* interstitial F in the Mo(111) subsurface, 1.9 F nm⁻², minimum-energy site for 2.15 Å ≤ depth ≤ 4.3 Å: rev-vdW-DF2 vibrational frequency of F in the fixed host (lowest of three modes) 341 cm⁻¹, vibrational frequency of F in the fixed host (middle of three modes) 500 cm⁻¹, vibrational frequency of F in the fixed host (highest of three modes) 549 cm⁻¹
* transition state for diffusion of F into the Al-terminated θ-CuAl2(001) surface, F areal density 1.4 × 10¹⁴ cm⁻², lowest-energy subsurface site no deeper than 2.15 Å ↔ lowest-energy site at 2.15–5 Å depth: rev-vdW-DF2 vibrational frequency of F in the fixed host (lower of two modes across the path) 216 cm⁻¹, vibrational frequency of F in the fixed host (higher of two modes across the path) 348 cm⁻¹